First-principles data

C_O near the a-HfO2/a-In3GaZn2O8 interface, within non-crystalline In3GaZn2O8, 0.5 Å from interface no. 1
functional: HISS
remark: one site in one model; one charge is only metastable; the glass itself may hold the carrier; includes a wider rearrangement of the stack; the same calculation in HSE06 missed its lab check
thermodynamic transition level ε(+2/+1) relative to the valence band maximum of amorphous In3GaZn2O8: 3.89 eV
thermodynamic transition level ε(+2/-2) relative to the valence band maximum of amorphous In3GaZn2O8: 3.52 eV
thermodynamic transition level ε(+1/0) relative to the valence band maximum of amorphous In3GaZn2O8: 3.34 eV
thermodynamic transition level ε(0/-1) relative to the valence band maximum of amorphous In3GaZn2O8: 3.32 eV

O interstitial near the amorphous Al2O3/amorphous In3GaZn2O8 interface, 3.6 Å into the amorphous Al2O3 from interface 1, bonded to 1 Al + 1 In + 1 O at charge +1, bonded to 3 Al at charge -2
functional: r2SCAN meta-GGA
remark: one site in one model; one charge is only metastable; the glass itself may hold the carrier; its depth differs with its charge; the same calculation in HSE06 missed its lab check
thermodynamic transition level ε(+1/0) relative to the valence band maximum of amorphous In3GaZn2O8: -0.05 eV